Computed values

When SrHfO3 in Imma (on the lattice of SrPtO3) is calculated with DFT (r2SCAN) (remark: without LO-TO splitting), the highest Γ-point phonon frequency is 909 cm^-1.

We ran r²SCAN+rVV10 on Co₂PdPt₅ in I4/mmm ([001] axis strained uniaxially by +2.4%) and found that its magnetization M is 0.77 μB/atom.

When lutetium orthoarsenate in I4₁/a is calculated with DFT-PBEsol, the calculated band-gap energy is 3.67 eV.

We ran DFT (r2SCAN) on SrZn₂O₃ in Immm and found that its lowest zone-center optical phonon frequency (negative if imaginary) is 95.62 cm^-1, its average electronic part of the relative permittivity is 4.145 and its direction-averaged n(0) is 2.036.